DFT-r2SCAN gives Al3Ir [P63/mmc] (remark: not checked against measurements; the lattice has imaginary phonons at 295 K in one or more functionals) a share of the projected density of states at the Fermi level (Al s orbitals) of 18 %, a share of the projected density of states at the Fermi level (Al p orbitals) of 53 %, a share of the projected density of states at the Fermi level (Al d orbitals) of 3 %, a share of the projected density of states at the Fermi level (Ir p orbitals) of 4 % and a share of the projected density of states at the Fermi level (Ir d orbitals) of 22 %.
transition-state theory on optB88-vdW//r²SCAN+rVV10 gives tetrakis(tert-butoxo)hafnium adsorbed on a full inhibitor layer of bis(dimethylamino)dimethylsilane (bound by SiMe2(NMe2)2 → SiC4H12N* + C2H6N*; 1.3 per nm²), less one molecule per cell, on clean W(110) (1.48 nm² cell) (remark: not checked against measurements; crowded by its periodic images; with estimated vibrations) a Arrhenius activation energy of molecular desorption (250 °C) of 1.21 eV, a log10 of the rate constant of molecular desorption in s⁻¹ (150 °C) of 9.8 and a log10 of the rate constant of molecular desorption in s⁻¹ (250 °C) of 12.5.
r²SCAN+rVV10 predicts that SiCl4 adsorbed at the bare (100) facet of ZrN (coverage 0.73 per nm², intact) (remark: this method missed its lab check; partly dissociated, with a bond stretched by over 18%; at best metastable, as a reacted form is lower in r2SCAN+rVV10) has an adsorption energy (negative if bound) of -3.53 eV.
PBEsol + non-self-consistent spin-orbit coupling on rescaled r²SCAN geometries gives a free-standing 1.83 nm thick (100) film of Nb [Im-3m] (11 atomic layers, 300 K, current along [011]) (remark: not checked against measurements) a ballistic conductance per width of 26.0 G₀/nm, a ballistic conductance per cross-sectional area of 1.12 ×10¹⁵ S/m², a ratio to the bulk's ballistic conductance per area of 0.583 and a ratio to the bulk's conductivity (at the same constant relaxation time) of 0.481.
HSE06 on r²SCAN geometries predicts that an O atom (bonded to 1 In, 1 Ga and 2 Zn; 3.78 Å from the defect) at interstitial H (charge -1; as a hydroxyl; nearest metals Ga at 2.3 Å, Zn at 2.6 Å, Ga at 2.7 Å, Ga at 3.0 Å and In at 3.6 Å) in low-density a-InGaZnO4 model with ρ = 5.24 g·cm⁻³ (remark: such values missed their lab check; a learned potential made the glass; metals trap two of the electrons, and in HSE06 such forms are almost never as stable as charge +1) has a quadrupole coupling C_Q of ¹⁷O of 3.11 MHz.
DFT-PBEsol predicts that Sr-substituted polar orthorhombic HfO2 with Sr on 3.12% of cation sites and 1.56% of the O sites vacant to compensate it ((001) film at 0% biaxial strain, one quasi-random Hf31SrO63 cell, uniform polarization reversal through the tetragonal structure) (remark: not checked against measurements; the tetragonal structure is distorted) has a switching barrier of 70.9 meV per formula unit, an energy of the reversed state relative to the start, with the dopants left in place of 26.2 meV per formula unit and a spontaneous polarization (half the charge switched along c) of 49.6 μC/cm².
LAK on r²SCAN geometries gives an O atom (bonded to 2 In and 2 Zn; 2.80 Å from the defect) at an O vacancy (charge +2; the missing O was bonded to 2 In, 1 Ga and 1 Zn; nearest metals Ga at 2.0 Å, In at 2.1 Å, In at 2.5 Å, Zn at 2.6 Å and Zn at 3.2 Å) in amorphous In-Ga-Zn oxide (In:Ga:Zn = 4:2:3) (remark: such values missed their lab check; a learned potential made the glass) a quadrupole coupling C_Q of ¹⁷O of 3.11 MHz.
optB88-vdW//r²SCAN+rVV10 gives the reaction Hf(NO3)4 → HfN4O12* (with its ring open) on clean Cu(111) (0.88 nm² cell) (remark: not checked against measurements) a reaction energy (from the separated reactants to the adsorbed products, with the surface annealed) of -3.04 eV.